{"formula": "Sr2AuSb", "sg": "P4/mmm", "xc": "DFT (r2SCAN)", "density of states within about 0.2 eV of the Fermi level [states/eV per atom]": 0.286, "mean Fermi velocity [10⁵ m/s]": 6.584, "Drude plasma energy (mean over directions) [eV]": 3.467, "Drude plasma energy (along c) [eV]": 5.391, "resistivity times mean free path, ρλ (mean over directions) [10⁻¹⁶ Ω m²]": 29.47, "resistivity times mean free path, ρλ (in the basal plane) [10⁻¹⁶ Ω m²]": 80.51}
{"formula": "intermetallic TaVNi2Al2", "sg": "P-4m2, No. 115", "xc": "MACE-MPA-0 (machine-learned potential)", "elastic constant C44 [GPa]": 43.26, "Poisson's ratio (Hill average)": 0.337, "longitudinal speed of sound in a polycrystal [km/s]": 5.374, "transverse speed of sound in a polycrystal [km/s]": 2.664, "elastic Debye temperature [K]": 357.9}